compound, symmetry, functional, remark, formation energy from the elements [eV per atom], experimental value
Mn2Ru4Al3In3, I4/mmm, DFT-r2SCAN, -, -0.26, -
Cs4KH5, R-3m, PET-OMAD-S (machine-learned potential), -, -0.20, -
In2Ge2S7, Fd-3m, DFT-PBEsol, -, -0.19, -
ordered ZnSe0.5Te0.5, "I-42d, tetragonal", PET-OMat-S (machine-learned potential), -, -0.58, -
Sn2SSe2Te, "P3m1, trigonal", HSE06+D3(BJ), -, -0.37, -
Sr2SiO4, "Fddd, orthorhombic", MACE-MPA-0 (machine-learned potential), -, -3.15, "Sr2SiO4 (phase not stated): formation enthalpy -2304.5 kJ/mol, or -3.4121 eV/atom (298 K)"
NbRhCo2, P4/mmm, DFT-r2SCAN, -, -0.17, -
Mg2Ge4TeS2Se3, "Cm, monoclinic", PET-OMAD-S (machine-learned potential), -, -0.53, -
ordered Sn0.25Ge0.625Si0.125, "R3m, rhombohedral", DFT-PBEsol, -, 0.10, -
Hf6Ag5Au, Cmm2, DFT-PBEsol, -, -0.22, -
ZrTiW, Imma, vdW-DF3-opt2, doubtful: it includes the strain energy of another functional's geometry, -0.03, -
YRbO2, "R-3m, rhombohedral", DFT-r2SCAN, -, -2.75, -
VWS2Te2, "P3m1, trigonal", DFT-r2SCAN, doubtful: it includes the strain energy of another functional's geometry, -0.56, -
Zr2NbAu, "P4/mmm, tetragonal", r2SCAN+SOC, -, -0.32, -
InY2AlN4, I-4, DFT-r2SCAN, -, -1.18, -
Ca4Ir2Pt2C3N, "Fmmm, orthorhombic", SG4, -, -0.25, -
TaGa, "Cmcm, orthorhombic", BEEF-vdW, -, -0.15, -
Li2Ta2SeS3, "P3m1, trigonal", DFT-PBEsol, -, -1.29, -
LiMg, "P-6m2, hexagonal", vdW-DF, -, -0.04, -
MgZn5S6, "P3m1, trigonal", DFT-r2SCAN, -, -1.10, -
SrCa2Zr3N6, C2/m, DFT (LDA), doubtful: it includes the strain energy of another functional's geometry, -1.83, -
GaAl2N2P, "P3m1, trigonal", SevenNet-l3i5 (machine-learned potential), -, -0.58, -
KPbSb, "P6_3mc, hexagonal", DFT (LDA), -, -0.35, -
V5Cu, "Cmmm, orthorhombic", DFT-r2SCAN, -, 0.07, -
CaZn3Al, "I4mm, tetragonal", r2SCAN+rVV10, -, -0.24, -
CrCo2Ni2, C2/m, DFT (LDA), doubtful: it includes the strain energy of another functional's geometry, 0.06, -
VW2CN2, "C2, monoclinic", DFT-r2SCAN, -, -0.63, -
BaPd2Ag4, "I4/mmm, tetragonal", DFT-PBEsol, -, -0.17, -
HfNbSi, "Ima2, orthorhombic", AM05, doubtful: it includes the strain energy of another functional's geometry, -0.74, -
AuH4WNS4, I-4, MACE-MPA-0+D3(BJ) (machine-learned potential), -, -0.47, -
CsRb2I3, "P-3m1, trigonal", DFT (LDA), -, -2.04, -
BaIn2S2Se2, "Cccm, orthorhombic", DFT-r2SCAN, -, -1.30, -